First-principles data

| crystal | space group | system | experiment | functional | remark | result |
|---|---|---|---|---|---|---|
| tetragonal LiAgAl2Te4 | I-4, tetragonal | - | - | r2SCAN | - | crystallographic density Dx 4.639 g/cm³; average distance from each atom to its closest neighbor 2.669 Å; length of lattice vector a 6.376 Å; c 11.96 Å; average nearest-neighbor distance at the 4-coordinate Al site 2.631 Å |
| monoclinic ordered In0.5Ga1.5SSe2 | Cm, monoclinic | - | - | r2SCAN | - | crystallographic density Dx 4.006 g/cm³; average distance from each atom to its closest neighbor 2.330 Å; length of lattice vector a 13.27 Å; b 7.039 Å; c 7.229 Å; interaxial angle β in the conventional cell 120.2 deg |
| orthorhombic CuSn4 | Ccce, orthorhombic | - | - | r2SCAN | - | crystallographic density Dx 7.460 g/cm³; average distance from each atom to its closest neighbor 2.775 Å; length of lattice vector a 6.319 Å; b 12.01 Å; c 6.317 Å; average nearest-neighbor distance at the 8-coordinate Cu site 2.779 Å |
| CdHgMg4S6 | P3m1 | - | - | HSE06 | - | crystallographic density Dx 3.518 g/cm³; average distance from each atom to its closest neighbor 2.475 Å; length of lattice vector a 4.083 Å; c 19.70 Å; average nearest-neighbor distance at the 4-coordinate Mg site 2.466 Å |
| monoclinic Y2AgAuS4 | Pm, monoclinic | - | - | r2SCAN | - | crystallographic density Dx 5.394 g/cm³; average distance from each atom to its closest neighbor 2.530 Å; length of lattice vector a 6.619 Å; b 4.050 Å; c 7.031 Å; interaxial angle β in the conventional cell 93.85 deg |
| tetragonal TaMoVCrC2 | P4mm, tetragonal | - | - | r2SCAN | - | crystallographic density Dx 9.769 g/cm³; average distance from each atom to its closest neighbor 2.023 Å; length of lattice vector a 3.102 Å; c 7.135 Å; average nearest-neighbor distance at the 5-coordinate Ta site 2.185 Å |
| hexagonal CaO | P63/mmc, hexagonal | - | CaO (Fm-3m): density 3.25 g/cm³ (298 K) | r2SCAN | - | crystallographic density Dx 3.356 g/cm³; average distance from each atom to its closest neighbor 2.406 Å; length of lattice vector a 3.318 Å; c 5.821 Å; average nearest-neighbor distance at the 6-coordinate Ca site 2.406 Å |
| tetragonal WPtNi2 | I-4m2, tetragonal | - | - | r2SCAN | - | crystallographic density Dx 16.03 g/cm³; average distance from each atom to its closest neighbor 2.583 Å; length of lattice vector a 3.652 Å; c 7.707 Å; average nearest-neighbor distance at the 12-coordinate Pt site 2.631 Å |
| tetragonal Sc6CoIr3Sn2 | I4mm, tetragonal | - | - | PBEsol | - | crystallographic density Dx 8.764 g/cm³; average distance from each atom to its closest neighbor 2.787 Å; length of lattice vector a 4.398 Å; c 22.39 Å; average distance from Ir to its 13 nearest neighbors 2.904 Å; average distance from Co to its 13 nearest neighbors 2.888 Å |
| cubic Sr2LaNbO6 | Fm-3m, cubic | - | - | r2SCAN | - | crystallographic density Dx 5.242 g/cm³; average distance from each atom to its closest neighbor 2.227 Å; length of lattice vector a 8.606 Å; average nearest-neighbor distance at the 6-coordinate La site 2.324 Å |
| hexagonal ScTa2Zn6 | P6/mmm, hexagonal | - | - | r2SCAN | - | crystallographic density Dx 9.507 g/cm³; average distance from each atom to its closest neighbor 2.565 Å; length of lattice vector a 7.354 Å; c 2.980 Å; average nearest-neighbor distance at the 14-coordinate Ta site 2.878 Å |
| LuF3 | Pm-3m | started as R-3c | LuF3 (Pnma): density 8.3 g/cm³ | r2SCAN | - | crystallographic density Dx 4.964 g/cm³; average distance from each atom to its closest neighbor 2.133 Å; length of lattice vector a 4.265 Å; minimum distance from Lu to any other atom 2.133 Å |
| YSi2TaO8 | I-4 | - | - | r2SCAN | - | crystallographic density Dx 6.322 g/cm³; average distance from each atom to its closest neighbor 1.733 Å; length of lattice vector a 4.733 Å; c 10.65 Å; average nearest-neighbor distance at the 8-coordinate Y site 2.310 Å |
| triclinic Na2LiInBr4Cl2 | P1, triclinic | - | - | r2SCAN | - | crystallographic density Dx 3.303 g/cm³; average distance from each atom to its closest neighbor 2.636 Å; length of lattice vector a 6.850 Å; b 6.854 Å; c 7.817 Å; average distance from Br to its 4 nearest neighbors 2.860 Å |
| trigonal BaNbBiO6 | P312, trigonal | - | - | r2SCAN | - | crystallographic density Dx 5.940 g/cm³; average distance from each atom to its closest neighbor 2.096 Å; length of lattice vector a 5.521 Å; c 5.668 Å; average nearest-neighbor distance at the 6-coordinate Nb site 2.002 Å |
| tetragonal Ti2VC3 | P4/mmm, tetragonal | - | - | r2SCAN | - | crystallographic density Dx 5.215 g/cm³; average distance from each atom to its closest neighbor 2.107 Å; length of lattice vector a 3.020 Å; c 12.76 Å; average nearest-neighbor distance at the 6-coordinate Ti site 2.137 Å |
| W2Cr3Mo | Amm2 | - | - | r2SCAN | - | crystallographic density Dx 12.53 g/cm³; average distance from each atom to its closest neighbor 2.581 Å; length of lattice vector a 4.258 Å; b 4.267 Å; c 9.043 Å; average distance from Cr to its 14 nearest neighbors 2.779 Å |
| Ti6Mn3Al2Tl | Cmmm | - | - | r2SCAN | - | crystallographic density Dx 6.514 g/cm³; average distance from each atom to its closest neighbor 2.618 Å; length of lattice vector a 4.335 Å; b 13.02 Å; c 6.417 Å; average nearest-neighbor distance at the 12-coordinate Al site 2.902 Å |
| cubic AlNbO4 | F-43m, cubic | - | - | r2SCAN | - | crystallographic density Dx 2.157 g/cm³; average distance from each atom to its closest neighbor 1.762 Å; length of lattice vector a 8.273 Å; average nearest-neighbor distance at the 4-coordinate Al site 1.747 Å |
| monoclinic CsNaK4I6 | C2/m, monoclinic | - | - | PBEsol | - | crystallographic density Dx 3.433 g/cm³; average distance from each atom to its closest neighbor 3.451 Å; length of lattice vector a 25.71 Å; b 4.954 Å; c 8.651 Å; interaxial angle β in the conventional cell 109.5 deg |
| tetragonal PbZnTe2 | P-4m2, tetragonal | - | - | HSE06 | - | crystallographic density Dx 5.895 g/cm³; average distance from each atom to its closest neighbor 2.855 Å; length of lattice vector a 4.546 Å; c 14.39 Å; average nearest-neighbor distance at the 4-coordinate Pb site 3.122 Å |
| monoclinic Rb2ThAu2Te4 | C2/m, monoclinic | - | - | PBEsol | doubtful | crystallographic density Dx 6.998 g/cm³; length of lattice vector a 17.89 Å; c 8.180 Å; interaxial angle β in the conventional cell 111.9 deg; average nearest-neighbor distance at the 10-coordinate Rb site 3.833 Å |
| cubic NbRuCuAl | F-43m, cubic | - | - | r2SCAN | - | crystallographic density Dx 8.193 g/cm³; average distance from each atom to its closest neighbor 2.656 Å; length of lattice vector a 6.133 Å; average nearest-neighbor distance at the 12-coordinate Cu site 2.792 Å |
| Pt | - | -0.5% equibiaxial strain in (110) | unstrained Pt (fcc, Fm-3m): density 21.46 g/cm³ (298 K, X-ray density) | r2SCAN | - | crystallographic density Dx 21.25 g/cm³; average distance from each atom to its closest neighbor 2.772 Å; min. Pt–1NN distance 2.772 Å; longest Pt bond length in the first coordination shell 2.806 Å; relative change in the (110) interplanar spacing 0.739 % |